Computed values

DFT (PBEsol) predicts that ZrNbRu2 in No. 123 has a ΔE_f of -0.4 eV per atom.